formula  case  method  remark  result
reaction CH₂CH* + O* → CH₂C* + OH* on the Ru(0001) surface  -  r2SCAN+rVV10//rev-vdW-DF2  the same calculation in rev-vdW-DF2 missed its lab check  activation barrier with respect to the separately adsorbed reactants 1.41 eV
reaction of adsorbed N,N'-dimethylacetamidinate with adsorbed H₂O to give adsorbed N,N'-dimethylacetamidine and adsorbed OH on Rh(111)  HMe-amd: N,N'-dimethylacetamidine, Me-amd: N,N'-dimethylacetamidinate  RPBE//rev-vdW-DF2  -  activation barrier with respect to the separately adsorbed reactants 0.70 eV
reaction MoO2(acac)2* + O* → MoO2(CH3C(O)CHC(CH2)O)(acac)* + OH* on Mo(321)  acac: acetylacetonate  RPBE//rev-vdW-DF2  the barrier may be far too high, as the path may not begin at the reactant's lowest pose  activation barrier with respect to the separately adsorbed reactants 1.92 eV
reaction Ir(CH₂CHCH₂)(CO)₃* + H* → Ir(CO)₃* + CH₃CHCH₂* on the Ir(211) surface  -  RPBE//rev-vdW-DF2  a lower minimum lies just before the saddle; only an estimate, as no saddle converged  activation barrier with respect to the separately adsorbed reactants 0.34 eV
reaction WCp2* + O* → W(Cp)* + cyclo[CH(O)CHCHCHCH]* on W(110)  -  RPBE//rev-vdW-DF2  the saddle is only one stage's, and another may be higher; DFT didn't follow the whole path  activation barrier with respect to the separately adsorbed reactants 2.28 eV
reaction of adsorbed MoI₂ with adsorbed H to give adsorbed MoI and HI on the Si-terminated hexagonal MoSi₂(10-11) surface  -  r2SCAN+rVV10//rev-vdW-DF2  the same calculation in rev-vdW-DF2 missed its lab check; the saddle is only one stage's, and another may be higher; DFT didn't follow the whole path  activation barrier with respect to the separately adsorbed reactants 1.72 eV
surface step MoO₂Cl₂* + Si* ⟶ MoO₂Cl* + SiCl* on Mo₅Si₃(110) terminated by Si  -  optB88-vdW//rev-vdW-DF2  the same calculation in rev-vdW-DF2 missed its lab check; a lower minimum lies just before the saddle  activation barrier with respect to the separately adsorbed reactants 0.40 eV
Langmuir–Hinshelwood reaction of TaF₅* with H* yielding TaF₄* and HF* on N-terminated epsilon-TaN(10-11)  -  RPBE//rev-vdW-DF2  a lower path, on which other bonds change too, may exist; only an estimate, as no saddle converged; a reactant or product has no intact minimum  activation barrier with respect to the separately adsorbed reactants 3.07 eV
reaction Hf(NH₂)I* + H* → Hf(NH₂)* + HI* on the Hf/N-terminated HfN(100) surface  -  rev-vdW-DF2  this method missed its lab check; the program warned about an electronic state; close to its periodic image, so may depend on the cell's size; freeing the products takes more than this barrier; probably too high; only an estimate, as no saddle converged; a reactant or product has no intact minimum  activation barrier with respect to the separately adsorbed reactants 2.72 eV
reaction Sc(Cp)* + H* → Sc* + CpH* on Al/Sc-terminated Al3Sc(111)  -  rev-vdW-DF2  this method missed its lab check; the saddle is only one stage's, and another may be higher; DFT didn't follow the whole path  activation barrier with respect to the separately adsorbed reactants 2.73 eV
the reaction Ni(EtCp)* + H* → Ni* + EtCpH* on Ni(111)  EtCpH: 1-ethylcyclopentadiene  r2SCAN+rVV10//rev-vdW-DF2  the same calculation in rev-vdW-DF2 missed its lab check; only an estimate, as no saddle converged  activation barrier with respect to the separately adsorbed reactants 1.47 eV
surface step AlCl₃* + CuCl* → AlCl₄* + Cu* on the aluminum-terminated (001) face of θ-CuAl₂  -  r2SCAN+rVV10//rev-vdW-DF2  the same calculation in rev-vdW-DF2 missed its lab check; the surface itself rearranges  activation barrier with respect to the separately adsorbed reactants 0.70 eV
reaction CH₃NC(CH₃)NCH₂O* + O* → CH₃NC(CH₃)NCHO* + OH* on the Cu(111) surface  -  RPBE//rev-vdW-DF2  -  activation barrier with respect to the separately adsorbed reactants 0.86 eV
reaction CH₃N(C)CHCN(CH)CH₃* + O* → CH₃N(C)CHCN(C)CH₃* + OH* on the Co(0001) surface  -  r2SCAN+rVV10//rev-vdW-DF2  the same calculation in rev-vdW-DF2 missed its lab check  activation barrier with respect to the separately adsorbed reactants 0.98 eV
the reaction Si2H6* + I* → SiH3SiH2* + HI* on Si-terminated TaSi2(10-12) precovered with 6.5 I per nm²  1.53 nm² cell  optB88-vdW//rev-vdW-DF2  the same calculation in rev-vdW-DF2 missed its lab check on clean surfaces' barriers; the surface itself rearranges; an adsorbed state may be short-lived; the barrier may be too high, as the path starts above the reactants' lowest state; the layer rearranges into a higher form than its reference, and a lower one may exist; the search may have missed a lower arrangement of the layer; only an estimate, as no saddle converged  activation barrier with respect to the separately adsorbed reactants 2.90 eV; reverse activation energy relative to the separately adsorbed products 2.04 eV
reaction IrCp(CO)2* + H* → Ir(CO)2* + CpH* on Al/Ir-terminated IrAl(110)  -  optB88-vdW//rev-vdW-DF2  the same calculation in rev-vdW-DF2 missed its lab check; a much lower path may exist; DFT didn't follow the whole path  activation barrier with respect to the separately adsorbed reactants 1.74 eV